DFT results

Calculations on CuMn2KAs2 [I4_1md, no. 109] with DFT-r2SCAN yield a total magnetic moment per atom of 0.0 μ_B/atom.
Calculations on Mn2CaO4 [I4_1/a, no. 88] (bands: r2scan) with constrained RPA (on r2SCAN's bands without spin) yield a constrained-RPA on-site interaction U for the frontier d manifold of 3.8 eV, a Hund's exchange JH of the frontier d bands from constrained RPA of 0.45 eV, a U/W for the frontier d manifold in the constrained random-phase approximation of 1.46 and an interionic electron-transfer cost normalised to the hopping-induced spread of the orbitals of 2.44.